At the MS2 level, CSi3 in No. 115 shows a DOS at EF of 0.060 states/eV per atom.